DFT results

Compound  Symmetry  System  Theory  Remark  Surface energy [J/m2]
titanium monoaluminide (TiAl)  Pmma, orthorhombic  (010) surface, 9.7 Å film  EAM (force field)  -  1.1
strontium palladium silicide SrPdSi$_{3}$  I4mm, tetragonal  (100) surface, 10.7 Å film  DFT (r2SCAN)  -  0.9
Hf-Pd-Ga compound Hf$_{6}$PdGa$_{2}$  P-62m, hexagonal  (10-10) surface, 6.7 Å film  DFT (PBEsol)  -  2.1
(110) CN$_{2}$NbTi$_{2}$ surface  I4mm, tetragonal  10.7 Å film  rVV10  doubtful: it includes the strain energy of another functional's geometry  1.6
titanium mercury bromide Ti$_{2}$HgBr$_{4}$  C2/m, monoclinic  (010) surface, 3.4 Å film  MS0  doubtful: it includes the strain energy of another functional's geometry  0.2
titanium selenide Ti$_{2}$Se  C2/m, monoclinic  (100) surface, 13.7 Å film  DFT (LDA)  doubtful: it includes the strain energy of another functional's geometry  1.1
barium silver silicide BaAgSi  P6$_{3}$/mmc, hexagonal  (11-20) surface, 4.4 Å film  hybrid DFT (HSE06)  doubtful: it includes the strain energy of another functional's geometry  0.7
Rh-Pd compound Rh$_{3}$Pd  P4/mmm, tetragonal  (110) surface, 5.7 Å film  DFT (PBEsol)  -  2.5
HfTi2N  Cmmm  (100) surface, 6.8 Å film  hybrid DFT (HSE06)  doubtful: it includes the strain energy of another functional's geometry  2.1
Mo-Pt compound MoPt  P4/mmm, tetragonal  (101) surface, 4.5 Å film  DFT (LDA)  doubtful: it includes the strain energy of another functional's geometry  2.5
Mg-Ag-Zn-Ga compound MgAg$_{3}$ZnGa  P2$_{1}$/m, monoclinic  (100) surface, 14.8 Å film  r2SCAN-L  doubtful: it includes the strain energy of another functional's geometry  0.9
Ca-La-Au compound CaLa$_{5}$Au$_{6}$  Immm, orthorhombic  (001) surface, 15.7 Å film  DFT (r2SCAN)  -  0.8
(110) Heusler AlCo$_{2}$Nb surface  -  8.3 Å film  DFT (LDA)  doubtful: it includes the strain energy of another functional's geometry  2.3
Ti-Ta-Ru compound Ti$_{3}$TaRu$_{2}$  P4/mmm, tetragonal  (110) surface, 6.5 Å film  hybrid DFT (HSE06)  doubtful: it includes the strain energy of another functional's geometry  2.7
titanium vanadium germanide Ti$_{2}$VGe$_{2}$  P4/mbm, tetragonal  (100) surface, 9.8 Å film  BEEF-vdW  doubtful: it includes the strain energy of another functional's geometry  2.2
BaAgSF  P4/nmm  (100) surface, 12.6 Å film  DFT (PBEsol)  -  0.6